We ran r2SCAN meta-GGA on trigonal CaY3Mg8 (space group No. 156) and found that its average Bader volume of Ca is 17.1 Å^3, its average Bader volume of Y is 24.3 Å^3 and its average Bader volume of Mg is 26.8 Å^3.